Computed values

hexagonal NiCu2Sn2 [P-6m2] by r2SCAN-L -> density of states within about 0.2 eV of the Fermi level 0.276 states/eV per atom
trigonal MgCd3S4 [P3m1], uniaxially strained by -1.5% along [0001] by PET-OMAD-S+D3(BJ) (machine-learned potential) -> volume 23.4 Å³ per atom
tetragonal NaCuC2 [P4/mmm] by r²SCAN -> mean electron effective mass 0.34 electron masses
trigonal NiRu2 [P-3m1] by optB88-vdW -> resistivity times mean free path, ρλ (in the basal plane) 3.881 10⁻¹⁶ Ω m², resistivity times mean free path, ρλ (along c) 6.070 10⁻¹⁶ Ω m²